Simulation summary

a mean-field microkinetic model on r²SCAN+rVV10//rev-vdW-DF2 (worse than guessing on published processes) run on thermal MoSi2 ALD cycle MoOCl4/purge/SiH3Cl/purge on Si-terminated hex-MoSi2(10-11), doses: 10 Pa for 2 s then 100 Pa for 10 s, with 5 s purges (remark: this model missed its lab check; some by-products' volatility is assumed; saturation is unsure, as dense layers rebuild the surface; no growth of MoSi2, with solid SiO2 favoured; that may be false, as this functional puts deposition too far uphill) finished: net Mo GPC at 100 °C = 0.00 atoms/nm², net Si GPC at 100 °C = 0.00 atoms/nm²